Computed values

LDA predicts that SrSn2Si2 (P-3m1, trigonal) (uniaxial strain ∥ [0001]: +0.75%) has a calculated energy gap of 0.00 eV.

LDA gives KMnO2 (I-42d) a calculated energy gap of 0.00 eV.

HSE06@PBE predicts that ordered HfSn0.5Si0.25Ge0.25O4 (P-4m2, tetragonal) has a calculated energy gap of 5.00 eV.

LDA predicts that Sc4HgPb (P-6m2, hexagonal) has a calculated energy gap of 0.00 eV.

Experiment gives unstrained FeSi (B20, P213) a band gap of 0.06 eV (approximate value). PBEsol predicts that ε-FeSi (P213) (-1% biaxial strain in the (111) plane) (remark: doubtful: the gap is so narrow that the bands may be crossed or inverted) has a calculated energy gap of 0.11 eV.

PBEsol predicts that TaNbN2 (P-6m2) (+3.6% shear strain between [1-100] and [0001]) has a calculated energy gap of 0.00 eV.

vdW-DF gives TlBi (P4/mmm, tetragonal) a calculated energy gap of 0.00 eV.

GLLB-SC predicts that GaAl2Sb3 (I-4m2, tetragonal) has a calculated energy gap of 1.31 eV.

In experiments on GeBi2Te4 (trigonal, R-3m), the band gap is 0.19 eV. r²SCAN+rVV10 gives GeBi2Te4 (R3m) a calculated energy gap of 0.47 eV.

PBE predicts that ordered In0.8Al0.2As0.2Sb0.8 (R3m, rhombohedral) has a calculated energy gap of 0.00 eV.

GW (G0W0 from PBE) gives CsRbFCl (P4mm, tetragonal) (uniaxial strain ∥ [110]: +1.5%) a calculated energy gap of 7.59 eV.

revPBE gives ordered GaAl0.5In0.5O3 (R3, rhombohedral) (-3% (0001) biaxial strain) a calculated energy gap of 2.83 eV.

r²SCAN predicts that CO2 (P42/mnm, tetragonal) (P = 9 GPa) has a calculated energy gap of 1.42 eV.

PBE gives Ti2NbCN2 (I4mm, tetragonal) a calculated energy gap of 0.00 eV.

WC gives cubic SrZrO3 (Pm-3m, cubic) (+1% (111) biaxial strain) a calculated energy gap of 3.08 eV.

PBE predicts that GeSi3C3Sn (Pmm2, orthorhombic) (+3% [100] uniaxial strain, lateral dimensions fixed) has a calculated energy gap of 0.00 eV.

HSE06@PBE predicts that ZnSiSe3 (Cm, monoclinic) (P = 2 GPa) has a calculated energy gap of 1.09 eV.

When ZnS (P63mc) is measured, the band gap is 3.85 eV (4H). HSE06@PBE gives 4H-ZnS (P63mc, hexagonal) a calculated energy gap of 3.17 eV.

optB88-vdW predicts that ordered Ga0.5Al0.5P0.5Sb0.5 (Pmm2, orthorhombic) (constrained to the GaAlAsSb lattice) (remark: doubtful: the gap is so narrow that the bands may be crossed or inverted) has a calculated energy gap of 0.10 eV.

r²SCAN gives a nanosheet of WNbTe4 (+1% equibiaxial in-plane strain) a calculated energy gap of 0.00 eV.

HSEsol predicts that K2GeO3 (C2/c, monoclinic) has a calculated energy gap of 4.10 eV.

PBE gives YInGa2O6 (P-3m1, trigonal) a calculated energy gap of 1.62 eV.

MS2 predicts that a nanosheet of GaN has a calculated energy gap of 2.18 eV.

When C (diamond) at ambient pressure is measured, the band gap is 5.5 eV (indirect, CVD diamond, EELS). PBE0@PBE gives lonsdaleite (C) (P63/mmc, hexagonal) (P = 6 GPa) a calculated energy gap of 4.94 eV.